the reaction CH4* → CH3* + H* on Ir(111) precovered with 7.8 CH per nm², 1.03 nm² cell / rev-vdW-DF2 / C-H bond length in the transition state (breaking bond): 1.52 angstrom / ν_imag of the transition state (magnitude, slab frozen): 882 1/cm / Bader charge on the adsorbate in the transition state (net): 0.01 e / zero-point energy correction to the forward activation energy: -0.10 eV
H abstraction from CH3C(CH2)CH2* by the Ru(10-15) surface to give tmm* + H*, tmm: trimethylenemethane / rev-vdW-DF2 / C-H bond length in the transition state (breaking bond): 1.48 angstrom / ν_imag of the transition state (magnitude, slab frozen): 682 1/cm / Bader charge on the adsorbate in the transition state (net): -0.32 e / zero-point energy correction to the forward activation energy: -0.12 eV
H loss from cyclo[CCH2CH2CH(O)CHCH2CH2CH]* to the surface, giving cyclo[CCH(O)CH2CH2CCHCH2CH2]* + H*, on Rh(211) / rev-vdW-DF2 / C-H bond length in the transition state (breaking bond): 1.50 angstrom / ν_imag of the transition state (magnitude, slab frozen): 695 1/cm / Bader charge on the adsorbate in the transition state (net): -0.64 e / zero-point energy correction to the forward activation energy: -0.11 eV
C5H6(ad) → C5H5(ad) + H(ad) on the (111) facet of Mo / rev-vdW-DF2 / C-H bond length in the transition state (breaking bond): 1.50 angstrom / ν_imag of the transition state (magnitude, slab frozen): 988 1/cm / Bader charge on the adsorbate in the transition state (net): -0.99 e / zero-point energy correction to the forward activation energy: -0.16 eV